Calculated properties

Within r²SCAN, tetragonal ThPdSi in I4_1md is found to have a bulk modulus of 131 GPa.

monoclinic Bi14O20(SO4) in Cm was studied in r²SCAN, where its density equals 8.47 g/cm³, its energy above competing phases equals -12 meV/atom and its cohesive energy equals 3.98 eV/atom.

Within r²SCAN, orthorhombic Y2GaGe2 in Immm is found to have a density of 6.06 g/cm³, an energy above competing phases of 37 meV/atom, a cohesive energy of 4.57 eV/atom and a states at Fermi level of 0.44 per eV per atom.

orthorhombic ordered Mg0.25Zn0.75O in Pmn2_1 was studied in HSE06 with spin-orbit coupling where it matters, over all directions, where its mean electron mass equals 0.30 electron masses.

Within r²SCAN, the (001) surface of HfZr2N4 in Pnma is found to have a surface energy of 1.40 J/m².

rhombohedral SrNi2(AsO4)2 in R-3 was studied in r²SCAN+U, where its swelling on filling with Li equals 3.4 %, its mean voltage on filling with Li equals 1.53 V, its energy above rivals once filled with Li equals 184 meV per atom and its mean binding energy of Li in the voids equals 1.53 eV.

orthorhombic In2AlN3 in Cmc2_1 was studied in r²SCAN, where its shear modulus equals 76 GPa and its Young's modulus equals 196 GPa.

hexagonal Ho3Ge2Si3 in P-62c was studied in r²SCAN, where its density equals 7.52 g/cm³, its energy above competing phases equals 39 meV/atom and its states at Fermi level equals 0.22 per eV per atom.

hexagonal CaLaIn in P6_3/mmc was studied in r²SCAN, where its density equals 5.05 g/cm³, its energy above competing phases equals -59 meV/atom, its cohesive energy equals 3.37 eV/atom and its states at Fermi level equals 0.15 per eV per atom.

Within PBEsol, the (111) face of monoclinic CuNbO3 in C2/m (remark: perhaps lowered by a distortion) is found to have a surface energy of 0.54 J/m².

Within G0W0@r²SCAN, cubic perovskite lanthanum aluminate is found to have a calculated excess of the least direct gap over the band gap by G0W0, before the exciton of 0.27 eV.

hexagonal scandium bromide in P6_3/mmc was studied in r²SCAN+rVV10, where its net moment equals 0.00 μB per atom.

When UAl3 (Pm-3m) is measured, the formation enthalpy is -0.2962 eV/atom. UAl3 in Pm-3m was studied in r²SCAN, where its energy of formation equals -0.28 eV per atom.

The (100) surface of TiNb5C4 in C2/m was studied in r²SCAN, where its adsorption energy of whole H2 in r2SCAN equals -0.21 eV.

Experiment gives LuI3 (R-3) a band gap of 4.2 eV. LuI3 in P63/mmc was studied in HSE06, where its calculated least direct gap equals 2.83 eV and its calculated band gap with spin-orbit coupling equals 2.72 eV.

Within r²SCAN+U, the neutral Ni vacancy in monoclinic Mg3Ni3MnO8 in C2/m (Ni-rich) is found to have a defect formation energy of 3.86 eV.

The (211) face of chalcopyrite silver indium sulfide was studied in r²SCAN, where its surface energy equals 0.55 J/m².

monoclinic titanium trisulfide in P2_1/m was studied in rev-vdW-DF2, where its exfoliation energy equals 22.35 meV/Å².

Within HSE06, as a correction to r²SCAN+rVV10, the (110) face of orthorhombic NaSi2N3 in Cmc2_1 is found to have an ionisation energy by HSE06 of 5.09 eV and an electron affinity by HSE06 at the most stable face of -0.72 eV.

Within r²SCAN, tetragonal Th3Ge2 in P4/mbm is found to have an energy of formation of -0.75 eV per atom.

Within r²SCAN, the (001) face of orthorhombic Mg2Pt2Ga in Immm is found to have a surface energy of 0.95 J/m².

Interstitial N in La2MgNbO6 in P21/c was studied in r²SCAN (remark: with one O atom pushed out of its site), where its volume that one added N atom takes up equals 6.1 Å³.

Within r²SCAN, the (11-20) face of trigonal La7CrTi8Sb8O48 in P312 (remark: perhaps lowered by a distortion) is found to have a surface energy of 1.89 J/m².

Pb5ZrTi4O15 in Cmm2 was studied in HSE06, where its energy of formation equals -2.40 eV per atom.

Within r²SCAN, the (100) surface of TiGe4O10 in P-1 is found to have a surface energy of 1.11 J/m².

L12 Pt3Cu was studied in r²SCAN, where its energy of formation equals -0.14 eV per atom.

orthorhombic BaPtAs2 in Cmcm was studied in r²SCAN, where its density equals 7.51 g/cm³, its energy above competing phases equals 20 meV/atom and its cohesive energy equals 4.34 eV/atom.

Within r²SCAN with independent particles and HSE06's gap, where absorption reaches 1 per μm, CdZnTe2 in I-42d (gap: HSE06, wavelength: 589, thickness: 500) is found to have a photon energy at which absorption reaches 1 per μm of 1.83 eV.

Within r²SCAN+rVV10, the (041) surface of ScNiZn in Cmcm (no spin) is found to have a work function of 3.68 eV.

Experimentally, PdBi2 (C2/m) has a density of 11.5 g/cm³ (froodite, synthetic, measured). alpha-PdBi2 in C2/m was studied in r²SCAN+rVV10, where its density equals 11.52 g/cm³, its energy above competing phases equals 9 meV/atom, its cohesive energy equals 3.37 eV/atom and its states at Fermi level equals 0.36 per eV per atom.

The (010) face of columbite-type magnesium niobate was studied in band alignment (HSE06, as a correction to r²SCAN), where its limiting barrier from cubic SiC by HSE06 at the most stable face equals 1.13 eV.

Within r²SCAN+rVV10, the (131) face of monoclinic Sc6Sb5Te in C2/m is found to have a surface energy of 0.70 J/m².